{"formula": "AuAg4In", "sg": "P3m1", "xc": "DFT (PBEsol)", "remark": "doubtful", "near-Fermi-level density of states (DOS, window half-width ≈ 0.2 eV) [states/eV per atom]": 0.264}
{"formula": "SrScAlTeSe3", "sg": "Aem2", "xc": "DFT (PBEsol)", "static dielectric constant κ": 12.6}
{"formula": "Au2Tl2I3Br5", "sg": "P1", "case": "+3% biaxial strain in the (001) plane", "xc": "rVV10", "volume per atom [Å³ per atom]": 36.7}
{"formula": "trigonal Mg2Se3Te3Zn4", "sg": "#156", "xc": "PBE0", "calculated smallest direct gap [eV]": 2.240}
{"formula": "ZnCdO2", "sg": "P4/mmm", "case": "+1.2% uniaxial strain along [001]", "xc": "DFT (r2SCAN)", "volume per atom [Å³ per atom]": 11.6}
{"formula": "cubic In8Ni3Pd", "sg": "#221", "xc": "WC", "calculated electronic band gap [eV]": 0.00}
{"formula": "orthorhombic ordered Mg0.5Cd0.5Te", "sg": "#26", "xc": "PET-OMAD-S (machine-learned potential)", "volume per atom [Å³ per atom]": 33.8}
{"formula": "Al2InGa2As5", "sg": "Cm", "case": "+1.2% biaxial strain in the (010) plane", "xc": "PET-OMAD-S+D3(BJ) (machine-learned potential)", "lowest ω_opt(Γ) (< 0 if imaginary) [cm-1]": 46.65}
{"formula": "MgRh2In", "sg": "P4/mmm", "xc": "rev-vdW-DF2", "near-Fermi-level density of states (DOS, window half-width ≈ 0.2 eV) [states/eV per atom]": 0.361, "average Fermi velocity [10⁵ m/s]": 6.245}
{"formula": "orthorhombic MoNTi", "sg": "#74", "xc": "DFT (PBEsol)", "lowest ω_opt(Γ) (< 0 if imaginary) [cm-1]": 129.9, "e-ph coupling constant": 0.609, "mean free path of electrons at 300 K [nm]": 3.092}
{"formula": "orthorhombic CaOPSc", "sg": "#51", "xc": "SG4", "highest phonon frequency at q = 0 for the cell used in the calculation [cm-1]": 532.9}
{"formula": "orthorhombic CHfN2Zr2", "sg": "#44", "xc": "DFT (r2SCAN)", "volume per atom [Å³ per atom]": 12.2}
{"formula": "trigonal Se2TaTe2W", "sg": "#156", "xc": "hybrid DFT (HSE06)", "near-Fermi-level density of states (DOS, window half-width ≈ 0.2 eV) [states/eV per atom]": 0.381}
{"formula": "ZrV2N", "sg": "P4/nmm", "xc": "DFT (PBEsol)", "volume per atom [Å³ per atom]": 12.7}
{"formula": "rhombohedral CORu2", "sg": "#160", "xc": "HSEsol", "calculated electronic band gap [eV]": 1.05}
{"formula": "trigonal Cd2MgTe6Zn3", "sg": "#156", "xc": "MACE-MPA-0 (machine-learned potential)", "second-order elastic constant C44 [GPa]": 12.67, "Poisson's ratio (Hill)": 0.327, "polycrystalline longitudinal elastic wave velocity vl [km/s]": 3.403, "polycrystalline shear wave velocity [km/s]": 1.726, "Debye temperature ΘD from the average sound velocity [K]": 179.8}